Ni₉ZrSc₂ in P6₃/mmc | DFT (r2SCAN) | average QTAIM charge of Sc: 1.53 e | average QTAIM charge of Zr: 1.68 e | average QTAIM charge of Ni: -0.53 e